First-principles data

Compound & Space group & Case & Method & Result \\
\hline
LiMg$_{4}$AlP$_{4}$ & C2/m & gap: HSE06, wavelength: 589, thickness: 500 & an independent-particle absorption spectrum (r2SCAN, shifted to HSE06's gap) & computed height of the onset of absorption above the band gap 1.24 eV; refractive index at 589 nm 3.15; birefringence at 589 nm 0.171 \\
Be(OH)F & Pna2$_{1}$ & gap: G0W0, wavelength: 157, thickness: 500 & an independent-particle absorption spectrum (r2SCAN+rVV10, shifted to G0W0's gap) & computed height of the onset of absorption above the band gap 0.11 eV; refractive index at 157 nm 1.48; birefringence at 157 nm 0.036 \\
LiAgSn$_{2}$Te$_{3}$ & R3m & gap: HSE06, wavelength: 589, thickness: 500 & an independent-particle absorption spectrum (r2SCAN, shifted to HSE06's gap) & computed height of the onset of absorption above the band gap 0.24 eV; spread of the onset of absorption between polarisations 0.02 eV; absorption coefficient at 589 nm 61.01 per μm; limiting solar efficiency of a film 500 nm thick 23.6 %; refractive index at 589 nm 5.42; birefringence at 589 nm 0.626 \\
NaSnTeI & Pmm2 & gap: G0W0, wavelength: 1064, thickness: 500 & an independent-particle absorption spectrum (r2SCAN+rVV10, shifted to G0W0's gap) & computed height of the onset of absorption above the band gap 0.01 eV; absorption coefficient at 1064 nm 15.10 per μm; refractive index at 1064 nm 5.12; birefringence at 1064 nm 2.535 \\
NbI2Cl3 & P21 & gap: HSE06, wavelength: 589, thickness: 500 & an independent-particle absorption spectrum (r2SCAN+rVV10, shifted to HSE06's gap) & computed height of the onset of absorption above the band gap 0.10 eV; spread of the onset of absorption between polarisations 0.02 eV; absorption coefficient at 589 nm 0.00 per μm; limiting solar efficiency of a film 500 nm thick 12.6 %; refractive index at 589 nm 2.57; birefringence at 589 nm 0.413 \\
Tc$_{5}$ZnGa$_{3}$Si$_{6}$ & C2 & gap: G0W0, wavelength: 589, thickness: 500 & an independent-particle absorption spectrum (r2SCAN, shifted to G0W0's gap) & computed height of the onset of absorption above the band gap 0.16 eV; refractive index at 589 nm 5.15; birefringence at 589 nm 0.626 \\
BiGeSbO$_{6}$ & P312 & gap: HSE06, wavelength: 589, thickness: 500 & an independent-particle absorption spectrum (r2SCAN, shifted to HSE06's gap) & computed height of the onset of absorption above the band gap 0.48 eV; spread of the onset of absorption between polarisations 0.31 eV; absorption coefficient at 589 nm 0.00 per μm; limiting solar efficiency of a film 500 nm thick 0.0 %; refractive index at 589 nm 2.15; birefringence at 589 nm 0.003 \\
(NH$_{4}$)$_{3}$Si$_{4}$H$_{8}$Cl$_{3}$ & P2 & gap: HSE06, wavelength: 589, thickness: 500 & an independent-particle absorption spectrum (r2SCAN+rVV10, shifted to HSE06's gap) & computed height of the onset of absorption above the band gap 0.07 eV; refractive index at 589 nm 1.89; birefringence at 589 nm 0.298 \\
GaSbO$_{4}$ & P2$_{1}$2$_{1}$2 & gap: HSE06, wavelength: 532, thickness: 500 & an independent-particle absorption spectrum (r2SCAN, shifted to HSE06's gap) & computed height of the onset of absorption above the band gap 0.13 eV; spread of the onset of absorption between polarisations 0.58 eV; absorption coefficient at 532 nm 0.00 per μm; limiting solar efficiency of a film 500 nm thick 1.4 %; refractive index at 532 nm 2.01; birefringence at 532 nm 0.034 \\
Rb$_{2}$ZnO$_{2}$ & I4/mmm & gap: HSE06, wavelength: 291, thickness: 500 & an independent-particle absorption spectrum (r2SCAN+rVV10, shifted to HSE06's gap) & computed height of the onset of absorption above the band gap 0.92 eV; refractive index at 291 nm 1.98; birefringence at 291 nm 0.343 \\
α-SrUO$_{4}$ & - & - & r2SCAN meta-GGA & computed height of the onset of absorption above the band gap 0.32 eV \\
K$_{2}$Te$_{3}$ & Immm & gap: HSE06, wavelength: 589, thickness: 500 & an independent-particle absorption spectrum (r2SCAN, shifted to HSE06's gap) & computed height of the onset of absorption above the band gap 0.62 eV; spread of the onset of absorption between polarisations 1.25 eV; limiting solar efficiency of a film 500 nm thick 16.0 % \\
Li2Sr2MoN4 & P-1 & gap: HSE06, wavelength: 589, thickness: 500 & an independent-particle absorption spectrum (PBEsol, shifted to HSE06's gap) & computed height of the onset of absorption above the band gap 0.13 eV; refractive index at 589 nm 2.36; birefringence at 589 nm 0.095 \\